{"formula": "clean (111) surface of copper", "case": "reaction [C2H2N3]* + Ru(tmm)(CO)3 → [C2H2N3]Ru(tmm)(CO)2* + CO (Ru(tmm)(CO)3 = tricarbonyl(trimethylenemethane)ruthenium) at a full inhibitor layer of 1,2,4-triazole (bound by triazole → C2H2N3* + ½ H2; 5.4 per nm²), less one molecule per cell,, 1.48 nm² supercell", "xc": "rev-vdW-DF2//r²SCAN+rVV10", "remark": "not checked against measurements", "ΔE_rxn (separated reactants → adsorbed products) [eV]": 0.33, "reaction energy from the separated reactants to the separated products [eV]": 0.57}
{"formula": "TiN(111), with a full layer of O in the places of the next N, and H on one O in three, carrying the product of Ru(chd)(CO)3 → Ru(chd)(CO)2* + CO", "case": "reaction Ru(chd)(CO)2* + H2 → Ru(chd)(CO)2(H2) (which leaves the surface), supercell area 0.93 nm², p_gas = 10 Pa", "xc": "transition-state theory on optB88-vdW//r²SCAN+rVV10", "remark": "not checked against measurements", "Arrhenius activation energy of the surface reaction starting from the adsorbed state at 250 °C [eV]": 0.53, "log k (base 10, k in s⁻¹) for the surface reaction from the adsorbed state at 250 °C": 6.7, "log10 of the rate constant of the reverse reaction in s⁻¹ at 250 °C": 9.1, "E_A (Arrhenius) for volatile product desorption at 250 °C [eV]": 0.77, "lg(k_des/s⁻¹) for gaseous product desorption, T = 250 °C": 10.2, "log10 of the reaction probability per surface collision at 250 °C": -5.8}